First-principles data

1. ordered LiBa₀.₅Sr₀.₅As₀.₅P₀.₅ (P3m1): r2SCAN ΔE_f -1.16 eV per atom
2. ordered Cs₀.₅Rb₀.₅VO₃ (C2/c): r2SCAN splitting of the top two valence bands 0.00 eV
3. PtAg₆Cl₁₂ (R3̄): r2SCAN+rVV10 principal EFG component V_zz at the Ag site 4.13 ×10²¹ V/m², asymmetry parameter η of the Ag EFG tensor 0.77
4. Sc6PtZn3 (P21/m): r2SCAN nearest-neighbour Sc–Pt distance 2.71 Å, nearest-neighbour Sc–Zn distance 2.76 Å, Sc–Sc nearest-neighbor distance 2.97 Å
5. Mg2AgAl2 (C2/m): r2SCAN interband part of Im ε(ω) at a photon energy of 0.5 eV 60, interband part of Im ε(ω) at a photon energy of 0.75 eV 43, interband part of Im ε(ω) at a photon energy of 1 eV 34, interband part of Im ε(ω) at a photon energy of 1.25 eV 43, interband part of Im ε(ω) at a photon energy of 1.5 eV 47, interband part of Im ε(ω) at a photon energy of 2 eV 34
6. In₂BiLiO₆ (R3): r2SCAN m_e* 0.27 mₑ
7. IrMg₂CuO₆ (P1): r2SCAN V/N 10.3 Å³/atom
8. MoHg₃Se₂F₆ (P1̄): r2SCAN+U (remark: Some of its fitted couplings may be false, so none of these values can be relied on) Curie–Weiss temperature 0.34 K
9. LaRhIrSnP (P4/nmm), 119Sn Mössbauer spectrum: r2SCAN tin isomer shift referenced to SnO₂ or CaSnO₃ 1.72 mm/s, nuclear quadrupole splitting of Sn 0.99 mm/s, principal EFG component V_zz at the Sn site -11.9 ×10²¹ V/m², asymmetry parameter η of the Sn EFG tensor 0.00
10. NbHfCAs (P3̄m1): r2SCAN mean Hf Bader volume 12.5 Å^3, mean Nb Bader volume 12.6 Å^3, mean C Bader volume 13.4 Å^3, mean As Bader volume 21.6 Å^3
11. EuPSe₃ (P2₁/c): r2SCAN+rVV10 shifted to the HSE06 gap calculated onset energy in excess of the band gap E_g 0.05 eV, energy at which direct absorption first reaches 10 per micrometre 2.37 eV, direct absorption coefficient at 589 nm 0.00 per μm, ideal solar conversion efficiency of a 0.5 micron thick PV cell without phonon-assisted absorption 18.4 %
12. Ra3SrSn2O6 (P-3m1): r2SCAN Bader partial charge averaged over Ra sites 1.57 e, Bader partial charge averaged over Sr sites 1.57 e, Bader partial charge averaged over Sn sites 1.14 e, Bader partial charge averaged over O sites -1.43 e
13. PbTlLiO₄ (Imma): r2SCAN calculated VBM–CBM gap 1.10 eV
14. GaCe₃ (Pm3̄m): r2SCAN number of electrons in occupied 4p states per Ga atom 2.0, mean energy of the filled gallium 4p states measured from the Fermi level -1.33 eV
15. Ca2P2Se6 (P21/c): r2SCAN number of electrons in occupied 3p states per P atom 3.0, number of electrons in occupied 4p states per Se atom 4.7, band center ε_4p − E_VBM of occupied Se states -1.89 eV
16. BaLiSb (P6₃/mmc): r2SCAN+rVV10 11 component of the elastic stiffness tensor in Voigt notation 73.6 GPa, 12 component of the elastic stiffness tensor in Voigt notation 13.1 GPa, 13 component of the elastic stiffness tensor in Voigt notation 20.4 GPa, 33 component of the elastic stiffness tensor in Voigt notation 49.5 GPa, 44 component of the elastic stiffness tensor in Voigt notation 28.3 GPa
17. InY₂La (Imm2): r2SCAN R at λ = 450 nm 53 %, R at λ = 550 nm 55 %, R at λ = 633 nm 58 %, R at λ = 650 nm 57 %
18. Ir₈W (I4/mmm): r2SCAN Bader partial charge averaged over W sites 1.42 e, Bader partial charge averaged over Ir sites -0.18 e
19. PrK₂I₅ (Pnma): r2SCAN+rVV10 electron density-of-states effective mass 3.2 mₑ, effective DOS N_c (T = 300 K) 1.4e+20 per cm³, gap to the next-higher conduction band 0.00 eV, hole eff. mass 3.8 mₑ, valence-band density-of-states effective mass 3.2 mₑ, effective density of states for holes at T = 300 K 1.4e+20 per cm³
20. AlTaSi (Fdd2): r2SCAN R at λ = 450 nm 44 %, R at λ = 550 nm 48 %, R at λ = 633 nm 50 %, R at λ = 650 nm 50 %
21. RuTl₂KBr₆ (R3̄): r2SCAN+rVV10 magnetization M 0.00 Bohr magnetons per atom
22. AuPdF₆ (P2₁/c): r2SCAN 44 component of the elastic stiffness tensor in Voigt notation 3.0 GPa, 55 component of the elastic stiffness tensor in Voigt notation 5.4 GPa, 66 component of the elastic stiffness tensor in Voigt notation 38.8 GPa, 15 component of the elastic stiffness tensor in Voigt notation 0.3 GPa, 25 component of the elastic stiffness tensor in Voigt notation -3.4 GPa, 35 component of the elastic stiffness tensor in Voigt notation 3.3 GPa
23. Cu₂Ir₂Ca₃Si₄ (Immm): r2SCAN principal EFG component V_zz at the Cu site 7.18 ×10²¹ V/m², asymmetry parameter η of the Cu EFG tensor 0.14, modulus of the copper nuclear quadrupole coupling e²Qq/h 38.2 MHz, highest Cu NQR frequency 19.2 MHz
24. RbGa(SeO4)2 (P-3): r2SCAN effective hole mass parallel to the ab plane 4.6 mₑ, hole effective mass along the c axis 2.9 mₑ
25. HfZr2Sn2 (P4/mbm): r2SCAN Hf 5d PDOS at E_F (states/eV/Hf atom) 1.20, Zr 4d PDOS at E_F (states/eV/Zr atom) 0.93, Sn 5s PDOS at E_F (states/eV/Sn atom) 0.007, Sn 5p PDOS at E_F (states/eV/Sn atom) 0.13
26. SrLi₂SbH (Cmcm): r2SCAN ΔE_f -0.80 eV per atom
27. apatite-type Ba₅As₃O₁₂Cl: r2SCAN number of electrons in occupied 2p states per O atom 5.1, band center ε_2p − E_VBM of occupied O states -1.55 eV, number of electrons in occupied 3p states per Cl atom 5.8, band center ε_3p − E_VBM of occupied Cl states -1.47 eV
28. V6MnFe (P4/mmm): r2SCAN plasma energy 5.26 eV, root mean square (RMS) electron velocity on the Fermi surface 4.18 ×10⁵ m/s, electrical resistivity times electron MFP 7.91 ×10⁻¹⁶ Ω m², plasma frequency along the direction where it is lowest 5.20 eV, largest intraband plasma frequency 5.37 eV, resistivity scaling figure of merit ρλ for the best axis 7.91 ×10⁻¹⁶ Ω m²
29. La3Pt4Si2 (C2/m): r2SCAN La 5d PDOS at E_F (states/eV/La atom) 0.52, La 4f PDOS at E_F (states/eV/La atom) 0.079, Pt 5d PDOS at E_F (states/eV/Pt atom) 0.23, Si 3p PDOS at E_F (states/eV/Si atom) 0.65
30. Rb2PuF6 (P-3m1): r2SCAN Pu spin moment magnitude (with SOC) 3.33 Bohr magnetons, net spin moment with SOC 3.83 μB per formula unit
31. SnCo₁₃La₆ (I4/mcm): r2SCAN mean La Bader volume 26.3 Å^3, mean Co Bader volume 13.9 Å^3, mean Sn Bader volume 41.7 Å^3
32. MoInAgO₅ (C2/c): r2SCAN ΔE_f -1.60 eV per atom